Calculated properties

At the r2SCAN+rVV10 level, LiLuSe2 [R-3m] shows a volume of 22 Å³ per atom.

According to HISS+SOC, LuBi3O6 [R-3] has a theoretical widest gap near the Fermi level of 3.946 eV and a theoretical gap between filled and empty levels of 3.946 eV.

At the r2SCAN+rVV10 level, Cs₂RbMnO₄(100) surface [Imm2] (slab thickness = 15.7 Å) (remark: doubtful: it includes the strain energy of another functional's geometry) shows a surface energy of 0.4 J/m².

At the AM05 level, CsTiSeS₂(100) surface [P1̄] (slab thickness = 10.8 Å) (remark: doubtful: it includes the strain energy of another functional's geometry) shows a surface energy of 0.3 J/m².

At the r²SCAN level, an Ag-for-Rh substitution (AgRh) in Hf₃RhCu₂Al₃ [P31m] (1/6 substitution) shows a lattice constant a of 6.497 Å, a lattice constant c of 4.044 Å, a mean distance from the doped site to its 9 nearest neighbours of 2.701 Å and a change in volume per atom of 0.429 %.

According to GGA-PBEsol, neutral antisite Ga on the Au sublattice (GaAu) (8-fold site) in Au₈Ga₂Sb [P1̄] (33-atom supercell) has a mean outward shift of the defect site's first shell of neighbours of -0.027 Å and a largest shift of a host atom of 0.189 Å.

At the GGA-PBEsol level, MgAgCu₂(100) surface [I4̄m2] (slab thickness = 3.8 Å) shows a surface energy of 1.2 J/m².

According to r²SCAN, a Cu-for-Cr substitution (CuCr) in Hf₂CrSi₂ [P4/mbm] (1/6 substitution) has a density of states within about 0.4 eV of the Fermi level of 0.439 states/eV per atom.

According to GGA-PBEsol, Tl₂CdGeS₄(100) surface [I4̄2m] (slab thickness = 11.5 Å) has an ionization potential of 5.8 eV.

According to HSE, Tl₂CrF₆(112̄0) surface [P3̄m1] (slab thickness = 8.7 Å) has an ionization potential of 8.1 eV.

According to HSE, a Ti-for-Cr substitution (TiCr) in rock-salt CrN (1/16 substitution) (remark: not the ground state; doubtful) has a net spin moment of the cell of 44.17 μB.

According to r²SCAN, BaSr₃Pd(100) surface [I4mm] (slab thickness = 9.1 Å) has a mean distance to the nearest neighbour of 3.007 Å, a distance between the film's outermost nuclei of 6.522 Å and a shortest distance between two atoms of 2.973 Å.

According to r²SCAN, V₂MnNi₃Ga₂ [Pn3̄m] (remark: doubtful: a missing or small moment may come from starting with too little spin, or none) has an energy of formation of -0.3 eV per atom.

At the HSEsol level, a (110) film of Zr4N (about 11 Å thick) (remark: doubtful: this k-mesh is coarse for a metal) shows a work function of 3.0 eV.

At the PET-OMat-S (machine-learned potential) level, a neutral vacant Au site (VAu) (next to 4 Au and 4 Sn) in Ca₃Au₉Sn₂ [C2/m] (28 atoms per supercell, pure elements as reference) shows a defect formation energy of 0.7 eV.

According to BEEF-vdW, quaternary Heusler CrFeCoGe(110) surface [F4̄3m] (slab thickness = 4.0 Å) (remark: doubtful: it includes the strain energy of another functional's geometry) has a surface energy of 1.8 J/m².